First-principles data

1. SOCl2/TiN(100), clean surface, coverage 0.86 per nm², intact: r2SCAN+rVV10 (remark: partly dissociated, with a bond stretched by over 18%; at best metastable, as a reacted form is lower in r2SCAN+rVV10) surface deformation energy 0.86 eV, adsorbate contribution to the deformation energy 2.32 eV, adsorbate-surface interaction energy relative to the deformed fragments -7.38 eV, E_ads,nl (nonlocal dispersion part of the adsorption energy) -0.43 eV, change in zero-point energy upon adsorption -0.01 eV, maximum harmonic frequency of the adsorbate 911 cm^-1